Calculated properties

compound; system; method; remark; initial-state Zn 1s core-level binding energy shift relative to the Zn average in the defect-free film [eV]; Zn 1s binding energy shift in the initial-state approximation, relative to the same atom without the defect [eV]
low-density amorphous structure of InGaZnO4 at 5.53 grams per cubic centimetre; "Zn atom (bonded to 4 O; 3.72 Å from the defect) at interstitial H (charge -1; as H on metal; nearest metals Zn at 1.6 Å, Zn at 1.7 Å, In at 2.3 Å, Ga at 3.3 Å and Zn at 3.5 Å)"; DFT (r2SCAN); "not checked against measurements; a learned potential made the glass; usually not the lowest form at this charge; without the cell's charged background, about 0.2 eV higher per unit of positive charge; with the core hole its sign may differ"; 0.09; -0.35